Computed values

| Formula | Symmetry | Functional | Bulk modulus [GPa] |
|---|---|---|---|
| Pd2Au3In3 | P-62m | HSE06 | 117 |
| Mg2Na2PAs | P4mm, #99 | PBEsol | 37 |